Calculations on the (110) face of NiCuZnSn [F-43m, no. 216] with r2SCAN meta-GGA (remark: on (110), nearest to Ni) yield a r²SCAN barrier height E_b for dissociative chemisorption of gaseous H2 of 0.18 eV. Calculations on CdBeF4 [I41/amd, no. 141] with r2SCAN meta-GGA yield a theoretical density of 4.64 g/cm3, an energy above the convex hull of competing phases of -3 meV/atom and a cohesion energy of 4.37 eV per atom. Calculations on the (001) face of CsAl6O2N5 [I-42m, no. 121] with r2SCAN+rVV10 yield an ionization potential of 1.30 eV. With r2SCAN meta-GGA, we obtain for Li2SrCa3Mg4Al2N8 [C2/m] a volume of 12.5 Å³/atom. With DD-r2SCANH with spin-orbit coupling, we obtain for PbPa2O6 [Immm] a computed bandgap of 3.08 eV. With r2SCAN meta-GGA, we obtain for CsNb2O4 [Pmm2] (remark: the magnetic order is undecided) a magnetic moment of 0.04 μB/atom. With r2SCAN+rVV10, we obtain for Ag2In2SiS6 [Cc, no. 9] a heat of formation of -0.64 eV per atom. With r2SCAN+rVV10, we obtain for the (201) face of Ba3SnS [Pnma, no. 62] (remark: may be polar) a surface energy per unit area of 0.60 J/m2.